{"formula": "missing O atom near the interface of amorphous SiO2 with amorphous InGaZnO4, atomistic model 2", "case": "1.7 Å into the amorphous SiO2 from interface 1", "xc": "HISS", "remark": "one site in one model; includes a wider rearrangement of the stack; the same calculation in HSE06 missed its lab check", "+2/0 CTL referenced to the VBM of amorphous InGaZnO4 [eV]": 2.81}
{"formula": "oxygen vacancy with incorporated sulfur near the interface between amorphous Al2O3 and the amorphous InGaZnO4 beneath it", "case": "0.2 Å into the amorphous InGaZnO4 from interface 1", "xc": "r2SCAN", "remark": "one site in one model; the glass itself may hold the carrier; the passivant doesn't stay bonded at the defect; the defect moves or rebonds away from this site; includes a wider rearrangement of the stack; an unsure charge correction; its depth differs with its charge; the same calculation in HSE06 missed its lab check", "+6/+4 CTL referenced to the VBM of amorphous InGaZnO4 [eV]": 1.10}
{"formula": "an O vacancy with added S near the interface of amorphous HfO2 on amorphous InGaZnO4", "case": "5.7 Å into the amorphous HfO2 from interface 1", "xc": "HSE06", "remark": "one site in one model; one charge is only metastable; the passivant doesn't stay bonded at the defect; includes a wider rearrangement of the stack; an unsure charge correction; this method missed its lab check", "+6/0 CTL referenced to the VBM of amorphous InGaZnO4 [eV]": 3.03}